Simulation summary

Compound  Space group  Method  Elastic shear modulus [GPa]  Elastic modulus [GPa]  Lateral contraction ratio ν  Calculated density [g/cc]  K [GPa]  Universal anisotropy
monoclinic Fe2NbSb2V  Pm  r2SCAN  71.4  179  0.26  8.20  123  0.55